DFT results

Compound & Symmetry & Case & Theory & Result \\
\hline
LiCu2Sn(10-10) & #194 & 3.6-Å-thick slab & DFT (LDA) & density of states within about 0.2 eV of the Fermi level 0.407 states/eV per atom \\
CsSbO2(001) & #15 & 9.4-Å-thick slab & DFT (LDA) & calculated band gap 2.34 eV \\